Simulation summary

Q: What does PBEsol on HSE06 geometries give for the H–Mg complex (H_i–Mg_C) in carbon in Fd-3m, No. 227 (charge +1, spin 1, about C3v symmetry, nucleus: C with 4 C at 1.52 to 1.55 Å, 2.28 Å from the atom with the most spin, mean of 6 alike)?
A: The isotropic ¹³C hyperfine coupling a is 11.3 MHz, the axial ¹³C hyperfine coupling b (A∥ = a + 2b) is 2.63 MHz and the net spin on the atom (in its Voronoi cell) is 0.039 electrons.

Task: estimate the DD-PBE0 on HSE06 geometries result for the C–Mg complex (C_i–Mg_Si) in 4H-silicon carbide (4H polytype, charge -1, spin 1/2, on the quasi-cubic site of Si, about Cs symmetry, nucleus: C with 3 Si at 1.82 Å and 1 Mg at 2.05 Å, 2.95 Å from the atom with the most spin, mean of 2 alike).
Answer: isotropic ¹³C hyperfine coupling a 7.84 MHz, axial ¹³C hyperfine coupling b (A∥ = a + 2b) 1.38 MHz and net spin on the atom (in its Voronoi cell) 0.011 electrons

Q: What does PBEsol on HSE06 geometries give for the Nb–C complex (Nb_Hf–C_O) in monoclinic hafnium dioxide in P21/c, No. 14 (charge 0, spin 1/2, on the O site with 4 Hf at a mean 2.20 Å, about C1 symmetry, nucleus: C with 1 Nb at 2.00 Å and 3 Hf at 2.26 to 2.37 Å, part of the defect and with the most spin) (remark: this charge is never the stable one)?
A: The isotropic ¹³C hyperfine coupling a is 32.3 MHz, the axial ¹³C hyperfine coupling b (A∥ = a + 2b) is 51.1 MHz and the net spin on the atom (in its Voronoi cell) is 0.624 electrons.

Q: What does DD-PBE0 on HSE06 geometries give for C on Al's site next to C on Al's site in alpha-Al2O3 in R-3c (charge +3, spin 1/2, about C1 symmetry, nucleus: C with 3 O at 1.26 to 1.31 Å, part of the defect, 2.83 Å from the atom with the most spin)?
A: The isotropic ¹³C hyperfine coupling a is -0.18 MHz, the axial ¹³C hyperfine coupling b (A∥ = a + 2b) is 0.85 MHz and the net spin on the atom (in its Voronoi cell) is 0.000 electrons.

Task: estimate the HSE06 result for the C–C complex (C_N–C_B) in c-boron nitride (charge +1, spin 1/2, about Cs symmetry, nucleus: C with 1 C at 1.50 Å and 3 B at 1.59 to 1.72 Å, part of the defect and with the most spin).
Answer: isotropic ¹³C hyperfine coupling a 15.9 MHz, axial ¹³C hyperfine coupling b (A∥ = a + 2b) 37.9 MHz, net spin on the atom (in its Voronoi cell) 0.315 electrons, net s spin on the atom (in its PAW sphere) 0.009 electrons and net p spin on the atom (in its PAW sphere) 0.209 electrons